Calculated properties

ωB97X-D3(BJ) gives the reactant complex of the gas-phase protolysis Nb((CH3)3CN)(N(CH3)2)3 + H2O2 → Nb((CH3)3CN)(N(CH3)2)2(OOH) + HN(CH3)2 (singlet) a H-N distance (bond that the reaction forms) of 1.94 Å and a H-N Mayer bond order (bond that the reaction forms) of 0.04.

r2SCAN+rVV10 predicts that a wurtzite Zn₀.₆₇Mg₀.₃₃O(0001) film sandwiched between Hf-terminated HfN(111) electrodes under short-circuit conditions (film thickness 8 cation layers, ordered zigzag chains of the minor cation, B1-HfN constrained to the film's in-plane lattice, one domain) (remark: not checked against measurements; an interface reacted; carriers spilled into the film in r2SCAN+rVV10, so barriers and fields reflect a pinned band edge, not the interface) has an out-of-plane electric field in the film (negative if it opposes the polarization) of -5.1 MV/cm.

harmonic transition-state theory on r2SCAN+rVV10//rev-vdW-DF2 predicts that CCCH₂CH₂CH(O)CO* → CCCH₂CH₂CH(C)O* + O* on Ir(100) (remark: the same calculation in rev-vdW-DF2 missed its lab check on barriers) has a log10 of the forward rate constant in s⁻¹ (200 °C) of -0.8, a log10 of the forward rate constant in s⁻¹ (300 °C) of 1.5, a log10 of the forward rate constant in s⁻¹ (400 °C) of 3.1 and a log10 of the backward rate constant in s⁻¹ (300 °C, per site at unit coverages) of 1.9.

binary-encounter-Bethe (BEB) theory on Hartree-Fock orbitals with an ωB97M-V threshold predicts that gaseous CrOBr2 (name: dibromooxochromium) (remark: not checked against measurements; its ionization threshold is unsure) has a total electron-impact ionization cross section at 12 eV of 0.260 Å².

harmonic transition-state theory on rev-vdW-DF2 gives F loss from RuF₄* to give RuF₃* and F* on the Al-terminated (100) facet of RuAl already carrying 7.4 C adatoms per nm² (surface cell area 1.07 nm²) (remark: this method missed its lab check on clean surfaces' barriers; the surface itself rearranges; the layer rearranges into a lower form than its reference; the layer has a lower arrangement that the search missed; counts from the reactant's rearranged layer; the search may have missed a lower arrangement of the layer; further bonds break past the saddle) a log10 of the forward rate constant in s⁻¹ (200 °C) of 9.7, a log10 of the forward rate constant in s⁻¹ (300 °C) of 10.3 and a log10 of the forward rate constant in s⁻¹ (400 °C) of 10.8.

LAK on r2SCAN geometries gives an O atom (bonded to 4 In at 2.12 to 2.29 Å) in amorphous InGaO_x (In/Ga = 3/1) (undefected host, quenched structure no. 7) (remark: such values missed their lab check; a learned potential made the glass) a quadrupole coupling C_Q of ¹⁷O of -1.62 MHz.

r2SCAN+rVV10 predicts that the reaction Si-O + H2S → Si-SH + H-O of one molecule with one Si-O bond in low-k organosilicate glass (SiCOH) with a 1:1 CH3:Si ratio (Si₂₂C₂₂O₃₃H₆₆ supercell) (for one representative 1.62 Å Si–O bond, attacked Si coordinated by 3 O and 1 C, leaving O by 2 Si, Si–O–Si angle 148°) (remark: the glass is a bond-switching model; rough, as the saddle's unstable mode wasn't resolved) has a zero-point correction to the transition-state energy (relative to the free gas and the empty glass) of 0.11 eV.

DD-PBE0 on HSE06 geometries gives Lu on Hf's site next to Zr on Hf's site in monoclinic HfO2 (P21/c) (charge +1, spin 1, about C1 symmetry, nucleus: O with 3 Hf at 2.04 to 2.17 Å, 2.61 Å from the atom with the most spin) an isotropic ¹⁷O hyperfine coupling a of -8.34 MHz, an axial ¹⁷O hyperfine coupling b (A∥ = a + 2b) of -9.84 MHz, a quadrupole coupling eQVzz/h of ¹⁷O of -2.04 MHz and a net spin on the atom (in its Voronoi cell) of 0.116 electrons.